Computed values

At the SevenNet-0 (machine-learned potential) level, MgZn4STe4 (I-4m2) (+4.5% uniaxial strain along [110]) shows an E(ε) − E(0) of 5.297 meV/atom and a stress along the uniaxial loading direction (positive for tension) of 1.399 GPa.